Computed values

## tetragonal Lu5Pt9ZnSn4 intermetallic in I-4
r²SCAN results
ρ_calc: 14.51 g cm⁻³
atomization energy per atom: 5.57 eV atom⁻¹
DOS at EF: 0.413 per eV per atom

## NiAs-type CoSb in P63/mmc
r²SCAN results
largest local moment: 0.72 Bohr magnetons
magnetisation μ0M: 0.00 T
absolute DOS spin polarization at EF: 0.00 %
ferromagnetic stabilization energy relative to the lowest competing magnetic order: -14 meV per magnetic atom

## Tm4MgC2S2Br2 in P-3m1
r2SCAN+rVV10 results
remark: 4f levels left out
calculated bandgap: 0.9 eV

## WNi13Pd2Al4 in P4/m, neutral Al vacancy
r²SCAN results
change in total supercell magnetisation on introducing a vacancy: 2.52 Bohr magnetons

## orthorhombic VRh4Cd4Zn intermetallic in Cmmm, (010) slab
the study of adsorption in HSE06+D4 (starting from r2SCAN's structures) results
adsorption energy of hydrogen from HSE06 with the D4 dispersion correction: 0.40 eV
CO adsorption energy (HSE06+D4): -0.27 eV
E_ads(H) − E_ads(CO) (HSE06+D4): 0.67 eV

## rhombohedral RbNaCa2I6 (rubidium sodium calcium iodide) in R-3
HSE06 results
calculated bandgap: 5.1 eV

## GeSi2P4 in I4/m
r²SCAN results
calculated bandgap: 1.3 eV

## tetragonal Co2FeAl intermetallic in P4/mmm
r²SCAN results
B0: 199 GPa

## tetragonal Y3Ga2 intermetallic in P4/mbm
r²SCAN results
ΔHf: -0.6 eV atom⁻¹

## rhombohedral Sc3Rh4Al intermetallic in R-3m
r²SCAN results
ρ_calc: 7.60 g cm⁻³
energy relative to the most stable decomposition products: 21 meV atom⁻¹
atomization energy per atom: 5.77 eV atom⁻¹
DOS at EF: 0.18 per eV per atom

## Li2Zr3N4 in P63mc
r²SCAN results
average volume per atom: 11 A^3/atom

## tetragonal La2SnSb2Te3 in P4/nmm
GGA-PBEsol results
shear modulus: 29 GPa
Young's modulus: 74 GPa